- InP, niobium substitutional on indium: HSE06 minimum Nb–P interatomic distance in charge state +2 2.39 angstrom, niobium displacement from the lattice site in the +2 charge state 0.07 angstrom, minimum Nb–P interatomic distance in charge state 0 2.47 angstrom, niobium displacement from the lattice site in the 0 charge state 0.05 angstrom